Computed values

C14 zirconium dialuminide
functional: r²SCAN
crystal density: 4.57 g cm⁻³
signed distance to the hull of all other phases (positive above): -55 meV per atom
cohesion energy: 4.90 eV/atom
total DOS at the Fermi energy: 0.30 per eV per atom
experiment: density 4.561 g/cm³ (X-ray density)

Fe8Pt (space group #139)
functional: r²SCAN
K0: 191 GPa